DFT results

DFT (PBEsol) predicts that ZrTi3O8 (space group Pm) (-2.4% uniaxial strain along [010]) has an orientationally averaged effective hole mass (harmonic average) of 1.626 m_0, an elastic strain energy of 6.985 meV/atom and a σ_uniaxial (tensile > 0) of -7.709 GPa.

DFT (PBEsol) predicts that tetragonal Zr₂Pd₂InP (space group I-42d) (remark: doubtful) has a CBM effective mass of 0.48 m_0.